r2SCAN on r2SCAN+rVV10 geometries run on α-quartz SiO2(10-10) with 7.6 vicinal silanols per nm², reacted atomic O (turned into HO2 (with OH from the slab, on Si)), coverage 0.76 per nm² (remark: other products may be lower) finished: E_vac(with adsorbate) − E_vac(without adsorbate) = 0.09 eV
r2SCAN on r2SCAN+rVV10 geometries run on clean (-111)-oriented monoclinic HfO₂ surface, intact adsorbed ZrCp(NMe2)3, coverage 0.76 per nm² finished: E_vac(with adsorbate) − E_vac(without adsorbate) = -0.70 eV
r2SCAN on r2SCAN+rVV10 geometries run on β-Si3N4(0001) with 6.0 NH2 and 6.0 NH per nm², adsorbed product of the step N-H* + SiI4 → N-SiI3* + HI, coverage 0.67 per nm² (remark: the product may have lower forms) finished: E_vac(with adsorbate) − E_vac(without adsorbate) = 0.68 eV
r2SCAN on r2SCAN+rVV10 geometries run on clean anatase TiO₂(101), intact adsorbed octafluorocyclobutane, coverage 0.86 per nm² finished: E_vac(with adsorbate) − E_vac(without adsorbate) = -0.20 eV